Crystal	Space group	Case	Method	Remark	Smallest-magnitude principal value of the ¹H hyperfine tensor [MHz]	¹H principal hyperfine coupling constant (intermediate in magnitude) [MHz]	¹H principal hyperfine coupling constant (largest in magnitude) [MHz]
h-BN	P63/mmc	Mg on B's site next to interstitial H, at the measured lattice, charge +1, spin 1/2, about C1 symmetry, nucleus: H with 1 N at 1.02 Å and 1 Mg at 2.12 Å, part of the defect, 2.28 Å from the atom with the most spin	HSE06 hybrid DFT	-	1.97	-6.26	11.2
cubic Y2O3	Ia-3	Ge on Y's site next to interstitial H, charge +1, spin 1/2, on the Y site with 6 O at a mean 2.28 Å, about C1 symmetry, nucleus: H with 1 O at 0.98 Å and 2 Y at 2.58 to 2.73 Å, part of the defect, 2.11 Å from the atom with the most spin	HSE06 hybrid DFT	this charge is never the stable one	26.7	-45.3	-46.5